Calculated properties

When the reaction Si-C + HF → Si-F + H-C of one molecule with one Si-C bond in Si40C44H60 model of a-SiC:H at 42 at% H (at one 1.91 Å bond picked for a low product, with the attacked Si bonded to 1 H and 3 C, and the leaving C to 1 H and 3 Si at angles of 101°, 103° and 131° to the bond) is calculated with r2SCAN+rVV10 (remark: the glass is a bond-switching model), the zero-point energy correction to the pre-reaction complex energy (relative to the free gas and the empty glass) is 0.06 eV, the ΔZPE‡ relative to the separated gas molecule and glass host is -0.07 eV and the change in zero-point energy on reaction (from the free molecule and the empty glass) is 0.13 eV. When P on O's site in ZnInGaO4 in R3m (ordered model, (3 Ga + 1 Zn)-coordinated O site, charge -1) is calculated with PBEsol (partly with r2SCAN force constants) + T-matrix (remark: not checked against measurements; the defect's scattering is probably a little low; a weak resonance can come from the cell's size; the real, disordered material conducts heat much less well), the frequency of resonant phonon scattering is 1.8 THz. We ran rev-vdW-DF2 on adsorbed SiO on the Al-terminated γ-TiAl(110) surface (remark: some starts fell apart, so it may be short-lived) and found that its shortest O–Al bond length between adsorbate and surface is 1.88 angstrom, its shortest O–Ti bond length between adsorbate and surface is 2.11 angstrom, its shortest Si–Al bond length between adsorbate and surface is 2.53 angstrom, its shortest Si–Ti bond length between adsorbate and surface is 2.64 angstrom and its d(O–Si) in the adsorbate is 1.90 angstrom. We ran PBEsol ΔSCF on r2SCAN+rVV10 geometries on a C atom (in C12H30HfN3; bonded to 2 H, N and C; one of 6 alike) of the adsorbed product of the step Si-H* + Hf(NEt2)4 → Si-Hf(NEt2)3* + HNEt2 on Si(100)-(2×1):H with H–Si–Si–H dimers (adsorbed at an areal density of 0.85/nm²) (remark: its lab check passed, but had no case like this; the product may have lower forms) and found that its C 1s core ionization energy (relative to the vacuum level of the surface with no adsorbate, calibrated using one experimental peak) is 290.77 eV. When gaseous Ru(PF3)4⁺ (cation of: tetrakis(trifluorophosphine)ruthenium) is calculated with ωB97M-V//ωB97X-D3(BJ), the ground-state spin multiplicity (2S + 1) is 2. When the Y–Hg pair (neutral atoms, isolated) (lowest-energy state found, with respect to the isolated atoms) is calculated with scalar-relativistic CCSD(T) (remark: not checked against measurements), the interatomic potential at 1.5 Å is 35.44 eV, the interatomic potential at 1.6 Å is 24.67 eV, the interatomic potential at 1.8 Å is 12.26 eV, the interatomic potential at 2 Å is 6.205 eV, the interatomic potential at 2.4 Å is 1.289 eV and the interatomic potential at 2.8 Å is 0.076 eV. We ran r2SCAN+rVV10 on the reaction Hf* + 4 F* + HCl(g) → Hf vacancy + HfF3Cl(g) + HF(g) at a top Hf atom (originally bonded to already come out onto the surface, 6.3 Å from its site, and has 6 F) on fluorinated (-111) surface of monoclinic HfO2 with 18.3 F atoms per nm² (rebuilt surface, 1.31 nm² simulation cell) (remark: this method missed its lab check on which materials etch; the surface has many rebuilt forms, and lower ones may exist; the surface is metastable, as it has a lower form) and found that its overall reaction energy per atom removed is 3.03 eV. When SiHF2(a) → SiHF(a) + F(a) on the Ir(111) facet is calculated with optB88-vdW//rev-vdW-DF2 (remark: the same calculation in rev-vdW-DF2 missed its lab check), the Ea from the adsorbed reactant is 1.34 eV. We ran r2SCAN+rVV10 on a free-standing (100) film of 4 cation layers cut from body-centred tetragonal (P42/mnm) ZnO (clean slab, indexed to a 5.5 × 5.5 × 3.3 Å bulk cell) (remark: not checked against measurements) and found that its effective coordination number (ECoN) of cation layer 1, counted from the surface (average of the two surfaces) is 3.4 and its effective coordination number (ECoN) of cation layer 2, counted from the surface (average of the two surfaces) is 3.9. When BF2 adsorbed on Mo(111) is calculated with RPBE//rev-vdW-DF2 (remark: the same calculation in rev-vdW-DF2 missed its lab check), the formation energy relative to HF(g), BH3(g) and H2(g) is -2.97 eV. When P42/nmc-phase HfO2 whose cation sites are 6.25% Co and whose O sites are 3.12% vacant, the vacancies compensating the dopant (fully relaxed, single Hf30Co2O62 SQS) is calculated with HSE06 on r2SCAN+rVV10 geometries (remark: not checked against measurements; the tetragonal cell is distorted, and is tetragonal only on average), the computed band gap Eg (counting any defect levels) is 4.85 eV. We ran RPBE//rev-vdW-DF2 on B adlayer on the Rh(211) surface (slab cell with a surface area of 1.07 nm²) (remark: the surface itself rearranges) and found that its integral formation energy per adsorbate at 23.4 nm⁻², BH3(g)/H2(g) references is -1.26 eV. We ran r2SCAN meta-GGA on NiSi in Pnma (MnP-type structure, axes b < a < c, in tension along [011], other stresses relaxed) (remark: the structure may change to another form before the highest stress) and found that its E_strain at tensile strain ε = 8.8% is 45.0 meV per atom, its E_strain at tensile strain ε = 9.4% is 49.4 meV per atom, its E_strain at tensile strain ε = 10% is 53.5 meV per atom, its E_strain at tensile strain ε = 11.2% is 62.2 meV per atom, its E_strain at tensile strain ε = 11.9% is 66.6 meV per atom and its E_strain at tensile strain ε = 12.5% is 71.2 meV per atom. When the reaction Si-C + NH3 → Si-NH2 + H-C of one molecule with one Si-C bond in amorphous SiOCN with 11% H (modelled as Si40O40N18C10H14) (at one 1.86 Å bond picked as typical, with the attacked Si bonded to 2 O, 1 N and 1 C, and the leaving C to 2 H and 2 Si at angles of 109°, 110° and 112° to the bond, at the transition state) is calculated with r2SCAN+rVV10 (remark: the glass is a bond-switching model), the imaginary vibrational frequency with the remaining glass atoms frozen is 1262 1/cm, the internuclear distance r between the attacked silicon and the leaving carbon is 2.44 angstrom, the d(Si–N) between the attacked atom and the N from the molecule is 1.85 angstrom, the distance between the N of the molecule and the transferred H is 1.24 angstrom and the r(leaving C···transferred H) is 1.40 angstrom. We ran rev-vdW-DF2 on CH3C(N)N adsorbed on the Cu (111) facet and found that its net Bader charge of the adsorbate is -1.22 e, its ΔΦ (after minus before adsorption) at one adsorbate per 0.9 nm² is -0.32 eV and its wavenumber of the stiffest harmonic adsorbate mode is 3051 1/cm. When the cleavage of the Si–O bond by H2SO4 in water for the Si(OSiH3)F2-OSiH3 cluster model of SiO2 (extra explicit H2O: 3, etchant: 1 mol/L, preassociated, mechanism: associative) is calculated with PBE0-D3(BJ)/SMD//B3LYP-D4 (remark: this method missed its lab check; the change with temperature is unreliable), the log10 of the Eyring rate constant per bond (s⁻¹) at 80 °C and 1 M preassociated etchant is 0.3 and the log10 of the Eyring rate constant per bond (s⁻¹) at 160 °C and 1 M preassociated etchant is 0.7.